HISS run on Nb3Au [P4/mmm], (110) surface, 7.1 Å film finished: work function φ = 4.4 eV
BLYP+D3(BJ) run on RbMgAuTe2 [Cmme] (remark: doubtful: it includes the strain energy of another functional's geometry) finished: heat of formation = -0.7 eV per atom